First-principles data

Q: What does GGA-PBE give for Al<sub>2</sub>CoPt (space group P4/mmm, No. 123) (constrained to the CoNiAl<sub>2</sub> lattice)?
A: The magnetic moment per atom is 0.2 μB/atom.

Q: What does PET-OMat-S (machine-learned potential) give for MnFe3Ge8 (space group C222) (remark: without LO-TO splitting)?
A: The highest phonon wavenumber at q = 0 (without LO–TO splitting) is 302 cm-1.

Q: What does LDA give for GeSi<sub>2</sub> (space group Cm, No. 8) (uniaxial strain ∥ [001]: +0.75%) (remark: doubtful)?
A: The electron effective mass is 0.28 m_0.

Q: What does GGA-PBE give for HfGeSiTe6 (space group P2)?
A: The mean radius of the first coordination shell around the tellurium site is 2.630 Å.

Task: estimate the PET-OMat-S (machine-learned potential) result for CrMo<sub>5</sub>N<sub>8</sub>Ti<sub>2</sub> (space group P3m1, No. 156).
Answer: shear modulus (VRH average) 185.3 GPa, Young's modulus (Voigt–Reuss–Hill average) 463.4 GPa, c<sub>11</sub> 518.2 GPa, c<sub>12</sub> 176.2 GPa, c<sub>13</sub> 185.6 GPa and c<sub>33</sub> 679.4 GPa

Q: What does PET-MAD-S 1.6 (machine-learned potential) give for MoS<sub>12</sub>W<sub>3</sub> (space group P4, No. 75) (remark: doubtful: it relaxed to a cell whose proportions differ from the given one's by over 8%; without LO-TO splitting)?
A: The highest phonon wavenumber at q = 0 (without LO–TO splitting) is 540 cm-1.

Q: What does WC give for AgCd<sub>3</sub>CoPt<sub>3</sub> (space group P4mm, No. 99)?
A: The average volume per atom is 16 Å3/atom.

Task: estimate the GFN1-xTB (tight binding) result for Ga3AlAs4 (space group R3m).
Answer: average volume per atom 23 Å3/atom

Task: estimate the PET-OMAD-S (machine-learned potential) result for HfTi2VSi4 (space group Pmm2) (remark: without LO-TO splitting).
Answer: highest phonon wavenumber at q = 0 (without LO–TO splitting) 414 cm-1

Task: estimate the GGA-PBE result for Fe<sub>4</sub>Sn<sub>4</sub>Y<sub>3</sub> (space group Immm, No. 71).
Answer: formation energy -0.3 eV/atom

Q: What does r2SCAN+D3(BJ)-ATM give for pyrochlore Lu2Ti2O7 (space group Fd-3m)?
A: The average volume per atom is 11 Å3/atom.

Q: What does r²SCAN give for Ge<sub>2</sub>N<sub>4</sub>Sn (space group P2<sub>1</sub>/m, No. 11) (under biaxial strain of -0.5% in the (100) plane)?
A: The calculated energy gap is 1.6 eV.

Task: estimate the PBE+D3(BJ) result for HfS<sub>4</sub>V (space group P-6m2, No. 187) ((0001) in-plane biaxial strain of +1.6%, no out-of-plane cell relaxation) (remark: doubtful).
Answer: strain energy E<sub>s</sub> 6.114 meV atom⁻¹

Task: estimate the rSCAN result for GdPt<sub>5</sub> (space group P6/mmm, No. 191).
Answer: N(E) within ~0.2 eV of E<sub>F</sub> 0.688 states/eV per atom, DOS spin polarization near E<sub>F</sub> 3.14 % and largest single-site spin moment (m<sub>max</sub>) 6.782 μ_B

Task: estimate the GGA-PBEsol result for Al<sub>3</sub>N<sub>8</sub>Sc<sub>5</sub> (space group R-3m, No. 166) (uniaxial strain ∥ [1-100]: -4.5%).
Answer: strain energy E<sub>s</sub> 28.09 meV atom⁻¹ and uniaxial normal stress (compression negative) -20.03 GPa

Q: What does PET-OMat-S (machine-learned potential) give for GaInP<sub>2</sub> (space group P3m1, No. 156) (sheared by +5.4% between the [1-100] and [11-20] axes)?
A: The lowest zone-centre optic mode frequency (negative when imaginary) is 61.21 cm-1.